Calculated properties

## O₂(ad) on a Ru(0001) slab preloaded with 1.3 C5H4Et groups per nm², 1.59 nm² cell
rev-vdW-DF2 results
remark: an adsorbed state may be short-lived; only a state on top of the layer, and a chemisorbed one may have been missed
intra-adsorbate O–O bond length: 1.24 Å